According to r²SCAN+rVV10, a free-standing (211) film of 5 cation layers cut from antipolar orthorhombic (Pbca) ZrO2 (indexed on a 10.1 × 5.3 × 5.1 Å cell, with 8 H2O taken up on each face per 91 Å² cell) (remark: not checked against measurements) has an eff. coordination no., cation layer 1 from the surface, avg. of both faces of 6.7, an eff. coordination no., cation layer 2 from the surface, avg. of both faces of 6.8 and an eff. coordination no., cation layer 3 from the surface, avg. of both faces of 6.9.
According to r²SCAN+rVV10, an m-HfO₂ (1̄11) slab in vacuum (P21/c, 5 cation layers) (uncapped, biaxial strain: -3%) (remark: not checked against measurements) has an eff. coordination no., cation layer 1 from the surface, avg. of both faces of 5.9, an eff. coordination no., cation layer 2 from the surface, avg. of both faces of 6.8 and an eff. coordination no., cation layer 3 from the surface, avg. of both faces of 6.8.
At the r²SCAN+rVV10 level, a free-standing (111) slab of polar orthorhombic (Pca21) Hf₀.₅Zr₀.₅O₂ with 8 cation layers (polar axis c, Hf and Zr in alternate planes, in-plane lattice relaxed, with areas as cut, bare) (remark: not checked against measurements) shows an effective coordination number CN_eff for cation plane 1, starting from the surface with positive polarization charge of 5.6, an effective coordination number CN_eff for cation plane 2, starting from the surface with positive polarization charge of 6.7, an effective coordination number CN_eff for cation plane 3, starting from the surface with positive polarization charge of 6.6, an effective coordination number CN_eff for cation plane 4, starting from the surface with positive polarization charge of 6.6, an effective coordination number CN_eff for cation plane 5, starting from the surface with positive polarization charge of 6.6 and an effective coordination number CN_eff for cation plane 6, starting from the surface with positive polarization charge of 6.6.
According to r²SCAN+rVV10, an unsupported 6-cation-layer slab model of the brookite TiO₂ (001) surface (Miller indices referred to a 9.2 × 5.4 × 5.1 Å cell, 3 H₂O adsorbed per 50 Å² surface cell on each side) (remark: not checked against measurements) has an eff. coordination no., cation layer 1 from the surface, avg. of both faces of 5.2, an eff. coordination no., cation layer 2 from the surface, avg. of both faces of 5.7 and an eff. coordination no., cation layer 3 from the surface, avg. of both faces of 5.8.